Computed values

According to r2SCAN+rVV10, the neodymium silver selenide NdAgSe$_{2}$ [No. 113] (remark: 4f levels left out) has a theoretical band gap of 1.30 eV.
At the DD-r2SCANH with spin-orbit coupling level, the potassium lithium tantalum oxide KLi$_{2}$TaO$_{4}$ [No. 40] shows a theoretical band gap of 7.90 eV.
According to r2SCAN+D4, mercuric bromoiodide [No. 198] has an average volume per atom of 39.4 Å^3/atom.
At the DFT-r2SCAN level, the ytterbium lutetium niobium oxide Yb$_{2}$LuNbO$_{6}$ [No. 146] shows an ε$_{∞}$ (r2SCAN) of 12.40.
At the DFT-r2SCAN level, the titanium iron nitride TiFe$_{3}$N [No. 129] shows an average volume per atom of 11.0 Å^3/atom.
At the DFT-r2SCAN level, the potassium platinum hydride K$_{2}$PtH$_{4}$ [No. 123] shows an average volume per atom of 17.9 Å^3/atom.
According to DFT-r2SCAN, the nickel indium hydride Ni$_{3}$InH [No. 194] (element: H) has a hull distance of the fully H-depleted structure of 54 meV/atom.
At the DFT-r2SCAN level, the barium gallium niobium oxide Ba$_{2}$GaNbO$_{6}$ [No. 225] (treated as non-magnetic) shows an average volume per atom of 13.1 Å^3/atom.
At the r2SCAN+U, with Eu²⁺ and U = 5 eV level, PbFCl-type europium(II) fluoride bromide [No. 129] shows a position of the lowest unoccupied 4f level (r2SCAN+U) of 12.5 eV and a r2SCAN+U energy of the highest occupied 4f state of 1.9 eV.
According to DFT-r2SCAN, Dion–Jacobson RbLaNb$_{2}$O$_{7}$ [No. 123] has an incompressibility of 84 GPa.
At the DFT-HSE06 level, the manganese palladium fluoride MnPd$_{2}$F$_{6}$ [No. 136] shows a theoretical direct band gap of 2.68 eV and a volumetric mass density of 5.08 g cm⁻³.
At the DFT-HSE06 level, CsFeO2 [Fd-3m] shows a theoretical direct band gap of 5.08 eV and a volumetric mass density of 4.73 g cm⁻³.